Simulation summary

Compound; Symmetry; Case; Method; Remark; Result
Aurivillius-phase strontium bismuth tantalum oxide; Cmc2_1; Y incorporated on the Bi sublattice (YBi); r2SCAN; -; "Bader charge of the Y atom (defect charge +4) 2.29 e; Bader charge of the Y atom (defect charge 0) 2.28 e"
fluorinated bixbyite Y2O3(111), with 3.1 F per nm²; -; top Y atom (originally bonded to 3 O and 3 F) carrying 2 I (the surface has 2 F fewer), 1.94 nm² cell; r²SCAN+rVV10; a state may be metastable; "Bader charge of the Y atom 2.14 e; total Bader charge of the ligands -1.45 e; outward displacement of the Y atom 0.04 Å; length of the Y atom's shortest bond to the surface 2.16 Å; number of the Y atom's remaining bonds to the surface 4"